Calculations on monoclinic Zn2Sn2As3P (C2) with HSE06 hybrid DFT yield a theoretical minimum vertical gap between the valence and conduction bands of 0.97 eV and a theoretical band gap including spin-orbit coupling of 0.88 eV. With RPBE, we obtain for hexagonal Sc5MgIn3 (P6_3/mcm) (compare: elements) a V_RPBE of 23.80 Å^3/atom, an E_form (GGA-RPBE) of -0.349 eV atom⁻¹ and a largest magnetic moment on any atom in GGA-RPBE of 0.13 μB. Calculations on Tl2BiAs (I-42d) with r2SCAN+rVV10 yield a ρ_calc of 8.24 g/cm³, an energy above the convex hull of competing phases of 198 meV per atom, a cohesive energy per atom of 2.42 eV atom⁻¹ and an electronic DOS g(EF) of 0.12 per eV per atom. With r2SCAN meta-GGA, we obtain for Cu3V4O12 (Im-3) a theoretical bandgap of 0.00 eV.